An O atom (bonded to 2 In and 2 Zn at 1.96 to 2.41 Å) in amorphous InGaZnO4 (cooled at 3 K/ps) (defect-free, quenched sample 2) was studied in r²SCAN (remark: such values missed their lab check; a learned potential made the glass), where its ¹⁷O C_Q equals 2.57 MHz and its η_Q equals 0.41.